TaIr2Ni (P4/mmm, tetragonal) / r²SCAN-L / DOS near E_F (about ±0.2 eV): 0.818 states/eV per atom / Fermi velocity averaged over the Fermi surface: 2.796 10⁵ m/s
Ca2AuSn (P4/mmm, tetragonal) / r2SCAN / atomic volume: 25.7 Å³/atom
W2RuCuAl8 (P312, trigonal) / HSE06 / DOS near E_F (about ±0.4 eV): 0.475 states/eV per atom
Ir2MnAl (P4/mmm, tetragonal) / PET-OMat-S (machine-learned potential) (remark: without LO-TO splitting) / highest optical phonon frequency at Γ: 359 1/cm
AgAl6 (C2/m, monoclinic) / HSE06 / calculated band gap E_g: 0.00 eV
MgZn2Te3 (Cmc2_1, orthorhombic) / PBEsol / E_form: -0.53 eV per atom
Ga4AsPSb2 (I-4), +1.5% uniaxial strain along [100], other dimensions held / PBEsol / energy difference ΔE with respect to the unstrained lattice: 1.697 meV per atom / longitudinal stress in uniaxial tension (+) or compression (−): 1.462 GPa
BaCaBeSb2 (Cmc2_1, orthorhombic) / HSE06 / calculated direct band gap: 0.842 eV